Simulation summary

Within r²SCAN+D3(BJ), a nanosheet of trigonal As₂Se₃ (arsenic triselenide) (space group P-3m1) (1 ML) is found to have a hole mass (harmonic mean over directions) of 0.490 m_e.